DFT results

According to DFT-r2SCAN, Nd3Mn4Sn4 (space group Immm) has a field gradient Vzz (Mn) of -2.91 ×10²¹ V/m², a field gradient's asymmetry (Mn) of 0.36, a quadrupole coupling size (Mn) of 23.2 MHz and a highest NQR line (Mn) of 6.79 MHz.
According to DFT-r2SCAN, the Co-Pt-Zn compound CoPt6Zn5 (space group Immm) has a field gradient Vzz (Co) of -3.50 ×10²¹ V/m², a field gradient's asymmetry (Co) of 0.03, a quadrupole coupling size (Co) of 35.5 MHz and a highest NQR line (Co) of 7.61 MHz.
At the DFT-r2SCAN level, the Y-Mn-Ru compound Y2MnRu3 (space group R-3m) shows a field gradient Vzz (Y) of -0.89 ×10²¹ V/m², a field gradient's asymmetry (Y) of 0.00, a field gradient Vzz (Mn) of -5.57 ×10²¹ V/m², a field gradient's asymmetry (Mn) of 0.00, a quadrupole coupling size (Mn) of 44.5 MHz and a highest NQR line (Mn) of 13.3 MHz.
According to DFT-r2SCAN, stillwellite-type PrGeBO5 (space group P3_1) has a field gradient Vzz (Ge) of -10.9 ×10²¹ V/m², a field gradient's asymmetry (Ge) of 0.86, a quadrupole coupling size (Ge) of 51.5 MHz, a highest NQR line (Ge) of 8.03 MHz, a field gradient Vzz (B) of 0.52 ×10²¹ V/m² and a field gradient's asymmetry (B) of 0.83.
At the r²SCAN+U level, MgCr3(SO4)6 (space group P1) shows a field gradient Vzz (Mg) of -2.02 ×10²¹ V/m², a field gradient's asymmetry (Mg) of 0.79, a quadrupole coupling size (Mg) of 9.72 MHz and a highest NQR line (Mg) of 2.66 MHz.
At the r²SCAN+rVV10 level, In2GeSe4 (space group C2/m) shows a field gradient Vzz (In) of -3.84 ×10²¹ V/m², a field gradient's asymmetry (In) of 0.42, a quadrupole coupling size (In) of 71.6 MHz, a highest NQR line (In) of 11.8 MHz, a field gradient Vzz (Ge) of -1.42 ×10²¹ V/m² and a field gradient's asymmetry (Ge) of 0.72.
According to DFT-r2SCAN, the Ba-Pd-Ag compound BaPd5Ag7 (space group Imm2) has a field gradient Vzz (Ba) of 0.32 ×10²¹ V/m², a field gradient's asymmetry (Ba) of 0.76, a quadrupole coupling size (Ba) of 1.82 MHz and a highest NQR line (Ba) of 0.995 MHz.
At the DFT-r2SCAN level, La3RhPt2In3 (space group P-62m) shows a field gradient Vzz (La) of 3.63 ×10²¹ V/m², a field gradient's asymmetry (La) of 0.82, a quadrupole coupling size (La) of 18.1 MHz, a highest NQR line (La) of 3.60 MHz, a field gradient Vzz (Rh) of 3.99 ×10²¹ V/m² and a field gradient's asymmetry (Rh) of 0.00.